1. surface reaction SiH3Cl* → SiH3* + Cl* on silicon-terminated TaSi2(10-12) precovered with 3.9 N(CH3)2/nm², cell cross-section 1.53 nm^2: rev-vdW-DF2 (remark: not checked against measurements; a pose with a barely broken bond is lower; an adsorbed state may be short-lived; the surface itself rearranges; the layer rearranges into a higher form than its reference, and a lower one may exist) reaction energy at infinite separation of the adsorbed species -0.51 eV
2. the reaction Al(CH3)2Cl* → Al(CH3)2* + Cl* on Al-terminated D023-ZrAl3(110): r2SCAN+rVV10//rev-vdW-DF2 (remark: this method puts whole depositions too far uphill) reaction energy at infinite separation of the adsorbed species 0.04 eV
3. SiICH3(ads) → CH3(ads) + SiI(ads) on C49-TiSi2(021) (Si termination, a < c < b): RPBE//rev-vdW-DF2 (remark: not checked against measurements) reaction energy at infinite separation of the adsorbed species -0.36 eV
4. surface step acac* → CH3CCHC(CH3)O* + O* on the Al-terminated Ni2Al3(10-11) surface, acac: acetylacetonate: r2SCAN+rVV10//rev-vdW-DF2 (remark: not checked against measurements) reaction energy at infinite separation of the adsorbed species -1.29 eV
5. surface step cyclo-CH2CH2CH2CH2CH* → cyclo-CH2CH2CH2CHCH* + H* on θ-CuAl2(101) (Al/Cu termination): rev-vdW-DF2 (remark: not checked against measurements) reaction energy at infinite separation of the adsorbed species 0.57 eV
6. hydroxylated α-Al2O3(0001), with 15.3 bridging OH per nm², reaction O-H* + (O)2WF4* → (O)3WF3* + HF (later ligand exchange; following O-H* + WF6 → O-WF5* + HF and then O-H* + O-WF5* → (O)2WF4* + HF; the grafted W is bonded to two O and one OH of the surface), 1.37 nm² cell: rev-vdW-DF2//r2SCAN+rVV10 (remark: not checked against measurements) energy of reaction including desorption of the gaseous product 0.85 eV, reaction energy at the most stable site found, to the separated products 0.73 eV, reaction energy to the bound products, pre-desorption 0.37 eV, gaseous product desorption energy 0.48 eV
7. Si(100)(2×1) with two H atoms per dimer (one on each Si), etch step (*Si)2(*SiH)SiH + F2(g) → (*Si)2SiHF + *SiHF (F2 breaking the Si-Si dimer bond; biaxially strained by +2%), supercell cross-section 1.23 nm²: RPBE//r2SCAN+rVV10 (remark: not checked against measurements) E_rxn (product minus isolated reactants) -7.03 eV, ΔE_rxn (separated reactants → product, best site found) -7.07 eV
8. α-cristobalite SiO2(101) slab terminated by 4.9 single Si–OH groups per nm² of surface, etch step (*O)3SiCl + HCl(g) + H2O(g) → (*O)2SiCl2 + *OH + H2O(g) (HCl breaking the Si-O back bond, with H2O as the proton's relay), supercell cross-section 1.63 nm²: rev-vdW-DF2//r2SCAN+rVV10 (remark: not checked against measurements) E_rxn (non-interacting products minus non-interacting reactants) 0.95 eV, ΔEr for the most favorable site identified (isolated reactants → isolated products) 0.11 eV, ΔE (separated reactants → adsorbed products) 0.60 eV